PBE0-D3(BJ)//ωB97X-D3(BJ) predicts that S₂F₂ → SSF + F (gas phase) (parent molecule: disulfur difluoride) (remark: not checked against measurements) has a BDE(0 K) of 3.09 eV. ωB97M-V/SMD//B3LYP-D4 with 12 explicit outer waters and a learned potential's vibrations predicts that the aqueous conversion of [Zn(C2H6O2)(H2O)4]²⁺ (octahedral, singlet, ligand bound by 2 alcohol OH, protonated at coordinated alcohol O ×2) to [Zn(C2H6O2)(H2O)5]²⁺ (octahedral, singlet, ligand bound by 1 alcohol OH, protonated at alcohol O and coordinated alcohol O) (balanced by liquid water; ligand, in any protonation state: ethylene glycol) (remark: not checked against measurements; unsure by about 10 kJ/mol) has a standard Gibbs free energy change at 25 °C of 8.0 kJ mol⁻¹.